First-principles data

1. clean Mo(110), surface Mo atom (bonded to 10 Mo, and to 2 C and Mo of the adsorbate; 0.1 Å above the adsorbate-free surface's top heavy atom) beside intact adsorbed Mo(CO)6, surface concentration Γ = 0.89 nm⁻²: r2SCAN on r2SCAN+rVV10 geometries (remark: partly dissociated, with a bond stretched by over 18%) ground-state Bader charge of Mo 0.47 e, Bader charge on Mo in the core-hole state, including the charge of the hole 0.00 e